Calculated properties

1. Zn2Ca in Imma: DFT (LDA) near-Fermi-level density of states (DOS, window half-width ≈ 0.2 eV) 0.527 states/eV per atom
2. ordered Si0.5Ge0.25Sn0.25 in P3m1, ε_[1-100] = -2.25%, uniaxial: GFN1-xTB (tight binding) V/N 24 A^3/atom
3. ordered In0.5Ga0.5S in P-6m2: PBE+D3(BJ) volumetric mass density 4.364 g/cm3, average nearest-neighbor distance 2.441 Å, lattice constant a 3.729 Å, c 15.71 Å, S-site bond length averaged over the 3 nearest neighbours 2.441 Å
4. GaAl3P2As2 in Pm, +1.6% uniaxial strain along [001]: GLLB-SC electron effective mass 0.29 m_e
5. NiFeB in Amm2, ε_[001] = +0.5%, uniaxial: DFT-PBE near-Fermi-level density of states (DOS, window half-width ≈ 0.4 eV) 0.819 states/eV per atom, spin polarization ratio near the Fermi energy -31.24 %, largest atomic spin magnetic moment 1.900 Bohr magnetons, energy difference ΔE with respect to the unstrained lattice 0.242 meV per atom, uniaxial stress (tension positive) 1.559 GPa
6. TiCrN2 in P4/mmm: MACE-MPA-0 (machine-learned potential) c44 67.50 GPa, ν (Hill average) 0.318, speed of sound (longitudinal, polycrystalline) 7.356 km s⁻¹, vt (polycrystal) 3.803 km s⁻¹, ΘD (elastic) 613.5 K
7. manganese chromite (MnCr2O4) in I4_1md, biaxially strained by -1.5% in the (100) plane: DFT-PBEsol c 8.066 Å, volumetric mass density 5.192 g/cm3, average nearest-neighbor distance 1.971 Å, min. Cr–1NN distance 1.969 Å, distance from Cr to its farthest first-shell neighbor 1.991 Å, relative change in the (100) interplanar spacing 1.576 % [experiment: unstrained MnCr2O4 (spinel, Fd-3m): density 4.97 g/cm³]
8. TaTi2HfO8 in Cmmm: CHGNet 0.3.0 (machine-learned potential) Hill shear modulus 62.81 GPa, Young's modulus (Voigt–Reuss–Hill average) 168.8 GPa, ν (Hill average) 0.344, speed of sound (longitudinal, polycrystalline) 6.157 km s⁻¹, vt (polycrystal) 3.006 km s⁻¹, ΘD (elastic) 444.0 K